According to HSE06 hybrid DFT, Lu2 O5 Pb2 (#123) (same cell size and shape as Ba₂Lu₂O₅) has a CBM effective mass of 0.30 m₀.

According to optB88-vdW, O6 Sc2 Sr3 (#139) (strained +6.75% in shear between [100] and [001]) has a CBM effective mass of 1.36 m₀.

According to GAM, Au1 Bi1 Cs2 (#63) (biaxially strained by +3% in the (100) plane) has a CBM effective mass of 0.19 m₀.

According to HSE06 hybrid DFT, Ca2 O4 Pt1 (#65) (under 6 GPa pressure) has a CBM effective mass of 1.02 m₀.

At the HISS+SOC level, C₂H₄N₂O₂ (#14) shows a CBM effective mass of 1.12 m₀.

According to GGA-PBEsol, wurtz-stannite CZSiS (+4.5% uniaxial deformation along [010], cell otherwise fixed) has a CBM effective mass of 0.19 m₀.

At the SOGGA level, At1 I3 N4 Zr4 (#2) shows a CBM effective mass of 0.38 m₀.

According to HSE06 hybrid DFT, N2 O5 Ti4 (#108) has a CBM effective mass of 0.96 m₀.

At the GGA-PBEsol level, LaTaO4 (I41/a) (at 15 GPa) shows a CBM effective mass of 1.69 m₀.

According to GLLB-SC, chalcopyrite magnesium germanium diarsenide (biaxially strained by +1.2% in the (100) plane) has a CBM effective mass of 0.11 m₀.

According to revTPSS, Cd2 Te5 Zn3 (#119) has a CBM effective mass of 0.09 m₀.

According to rVV10, C6H6N2O2Te (P-1) has a CBM effective mass of 2.23 m₀.

At the r2SCAN meta-GGA level, Ba2H3Br (P-3m1) shows a CBM effective mass of 0.53 m₀.

At the GLLB-SC level, cubic BZO (biaxially strained by -2% in the (110) plane) shows a CBM effective mass of 0.56 m₀.

According to OFR2, S5 Se1 Ti2 Zr1 (#8) (remark: doubtful) has a CBM effective mass of 0.64 m₀.

At the GGA-PBEsol level, Li2Ga2Se3S (Fmm2) shows a CBM effective mass of 0.35 m₀.

At the HSE06 hybrid DFT level, high tridymite (silicon dioxide) (strained +2.4% in shear between [1-100] and [0001]) shows a CBM effective mass of 0.60 m₀. Experiment gives SiO2 (amorphous) an electron mass of 0.5 m_e (film, tunnelling effective mass, thermally grown thin oxide, Fowler-Nordheim tunnelling).

At the HSE06 hybrid DFT level, Cl6 In1 Pb1 Sc1 (#149) shows a CBM effective mass of 3.06 m₀.

According to PBEsol+D3(BJ), C₁₈H₁₀Br₂N₂ (#14) (remark: doubtful) has a CBM effective mass of 4.18 m₀.

At the WC level, yttrium orthotantalate (#115) (remark: doubtful) shows a CBM effective mass of 0.67 m₀.

At the r2SCAN meta-GGA level, As1 Cu2 Ga4 P1 Se4 (#21) shows a CBM effective mass of 0.07 m₀.

According to r2SCAN meta-GGA, As1 Li2 S4 Tl1 (#121) (biaxially strained by +0.5% in the (100) plane) has a CBM effective mass of 0.95 m₀.

According to HSE06+D3(BJ), C₂₇H₂₂N₂O (#2) (under 3 GPa pressure) (remark: doubtful) has a CBM effective mass of 1.71 m₀.

According to DFT-LDA, Cd1 Mn1 Se2 (#8) has a CBM effective mass of 0.13 m₀.

At the rev-vdW-DF2 level, Bi2 Pb1 S4 (#166) shows a CBM effective mass of 0.21 m₀.

According to GLLB-SC, CsCl-type caesium bromide has a CBM effective mass of 0.35 m₀.

According to rVV10, As1 C2 Cl4 N3 (#63) has a CBM effective mass of 1.48 m₀.

At the GGA-PBEsol level, In2O6BrCl (R3m) shows a CBM effective mass of 0.70 m₀.

At the GGA-PBEsol level, ScF3 (P63/mmc) (on the lattice of YF3) (remark: doubtful) shows a CBM effective mass of 4.09 m₀.

At the GGA-PBEsol level, Ba2 Nb1 O7 Ta1 (#38) (same cell size and shape as Sr₂TaNbO₇) shows a CBM effective mass of 0.78 m₀.

According to r2SCAN meta-GGA, Ge2 Ni3 Si1 Ti3 (#44) (remark: doubtful) has a CBM effective mass of 0.91 m₀.

At the r²SCAN+D4 level, tetragonal CHN shows a CBM effective mass of 1.02 m₀.